optB88-vdW predicts that the (0 1 0) facet of orthorhombic ZrNbZn2 in Amm2, #38 (9.5 Å thin film) has an average DOS within approximately ±0.2 eV of the Fermi level of 1.051 states/eV per atom.
r²SCAN gives Sn_In (site 3 of 3) in trigonal In3Ga2AlSb6 in P3m1, #156 (sublattice concentration 1/9) a theoretical electronic gap between occupied and empty levels of 0.000 eV.
GGA-PBE gives the (1 0 0) facet of orthorhombic MgZn in Pmmn, #59 (4.7 Å thin film) a surface energy σ of 0.75 J/m².
rev-vdW-DF2 gives a freestanding sheet of tetragonal CuCrTe2 in P-4m2, #115 (3 ML) an average DOS within approximately ±0.2 eV of the Fermi level of 0.625 states/eV per atom, a degree of spin polarisation around E_F of 99.93 % and a maximum atom-resolved spin moment of 3.006 Bohr magnetons.